Simulation summary

Task: estimate the r2SCAN with HSE06 band edges result for a Ge-on-Sb substitution in RuSbTa (F-43m) (in the growth limit that most favours this defect).
Answer: E_f(q = 0, E_F = E_VBM) 1.04 eV and E_f(q = -1, E_F = E_VBM) 1.05 eV

Q: What does r2SCAN with HSE06 band edges give for F on O's site in Ba2SrSeO6 (Fm-3m) (in the growth that favours it most)?
A: The midgap formation energy is 1.50 eV.

Task: estimate the DFT-r2SCAN result for the (10-14) surface of MgZnO2 (R-3m) (ending in MgZnO2 over MgZnO2).
Answer: specific surface energy 0.96 J m⁻²

Q: What does r2SCAN+rVV10 give for Bi6Se10Sn(0001) (R-3m) (outermost layer Se, subsurface Bi, Se, Bi, Se, Se, Bi, Se and Sn, from the bulk band edges)?
A: The ionization energy is 5.66 eV.

Task: estimate the r2SCAN with HSE06 band edges result for a N-on-P substitution in AsCdP (I212121) (in the growth limit that most favours this defect).
Answer: midgap formation energy 2.33 eV

Q: What does DFT-r2SCAN give for Ca3Tl(111) (Fm-3m) (outermost layer Ca, subsurface Ca and Tl)?
A: The electron work function is 2.91 eV.

Task: estimate the DFT-HSE06 result for ordered Mg0.75Zn0.25O(01-15) (R-3m) (outermost layer a half layer of Zn, subsurface O, from the bulk band edges).
Answer: ionization energy 5.99 eV

Q: What does r2SCAN with HSE06 band edges give for N on O's site in Ti2O(PO4)2 (P-1) (site 2i at 0.1 0.24 0.21)?
A: The emission bandwidth at 300 K for electron capture by a center of charge 0 is 0.80 eV.

Q: What does r2SCAN+U give for beta-CrO4P(010) (Cmcm) (outermost layer a half layer of Cr, subsurface 2 O)?
A: The Cr magnetic moment (topmost sites, within atomic spheres) is 2.34 Bohr magnetons.

Task: estimate the DFT-r2SCAN result for P4V6Zr(11-20) (P-6m2) (outermost layer P, subsurface 2 V).
Answer: surface relaxation Δz of the outer P atoms (relative to the slab center, outward positive) 0.14 Å

Q: What does DFT-r2SCAN give for Ag2F6La(010) (C2/m) (outermost layer Ag2F6La, subsurface Ag2F6La)?
A: The electron work function is 6.05 eV.

Task: estimate the DFT-r2SCAN result for a complex of an In vacancy and a Ga-on-In substitution in bixbyite In2O3 (Ia-3).
Answer: metastable transition level ε(2-/-) measured from the VBM 1.60 eV and metastable transition level ε(3-/2-) measured from the VBM 1.31 eV